amorphous mixed oxide of indium, gallium and zinc in the atomic proportions 5:1:3, O atom (neighbours In at 2.06 Å (which has 4 O), In at 2.21 Å (6 O), In at 2.24 Å (5 O), In at 2.25 Å (6 O); 2.52 Å from the defect) at an O vacancy (charge +2; the missing O was bonded to 3 In and 1 Zn; nearest metals Zn at 2.2 Å, In at 2.4 Å, In at 2.5 Å, In at 2.6 Å and In at 3.0 Å), 1 eV line broadening, absolute energy scale set by the measured peak of ZnO | r²SCAN with a full core hole (remark: not checked against measurements; a learned potential made the glass) | absolute height of the 1st of 4 peaks in the oxygen K-edge absorption spectrum: 0.98 Mb | oxygen K-edge photoabsorption cross section at peak 2 of 4: 0.92 Mb | O K-edge absorption cross section at the 3rd of 4 peaks: 0.58 Mb | O K-edge NEXAFS peak height (absolute cross section, 4th of 4 peaks): 0.46 Mb
amorphous mixed oxide of indium, gallium and zinc in the atomic proportions 2:1:1, mean spectrum of 8 random O atoms, undefected host, quenched structure no. 8, broadening width 1 eV, energies corrected to reproduce the experimental peak in ZnO | LAK with a full core hole on r²SCAN geometries (remark: not checked against measurements; a learned potential made the glass) | σ_peak of the O K-edge absorption (single peak): 1.03 Mb
amorphous Ga-Zn oxide (Ga:Zn = 1:2), O atom (neighbours Ga at 1.87 Å (which has 4 O), Zn at 1.96 Å (4 O), Zn at 2.03 Å (4 O), Zn at 2.12 Å (4 O); 2.69 Å from the defect) at an O vacancy (charge +2; the missing O was bonded to 1 Ga and 2 Zn; nearest metals Zn at 2.3 Å, Zn at 2.6 Å, Ga at 2.9 Å, Zn at 3.1 Å and Zn at 3.1 Å), 1 eV broadening, energy scale calibrated to ZnO's measured peak | r²SCAN with a full core hole (remark: not checked against measurements; a learned potential made the glass) | absolute height of the 1st of 2 peaks in the oxygen K-edge absorption spectrum: 1.30 Mb | oxygen K-edge photoabsorption cross section at peak 2 of 2: 0.37 Mb
amorphous In-Zn-O with In:Zn = 2:1, O atom (neighbours Zn at 2.05 Å (which has 4 O), In at 2.05 Å (5 O), Zn at 2.07 Å (4 O), In at 2.28 Å (5 O); 2.5 Å from the defect) at an O vacancy (charge +2; the missing O was bonded to 1 In and 3 Zn; nearest metals Zn at 2.0 Å, Zn at 2.0 Å, Zn at 2.3 Å, In at 2.7 Å and In at 3.3 Å), 1 eV line broadening, absolute energy scale set by the measured peak of ZnO | r²SCAN with a full core hole (remark: not checked against measurements; a learned potential made the glass) | absolute height of the 1st of 3 peaks in the oxygen K-edge absorption spectrum: 0.83 Mb | oxygen K-edge photoabsorption cross section at peak 2 of 3: 0.84 Mb | O K-edge absorption cross section at the 3rd of 3 peaks: 0.45 Mb